Calculated properties

Within rVV10, orthorhombic CsLu₇S₁₁ in Cmce, no. 64 is found to have an enthalpy of formation of -2.07 eV per atom.
Within revTPSS, D03 Fe₃Ga is found to have an enthalpy of formation of -0.12 eV per atom.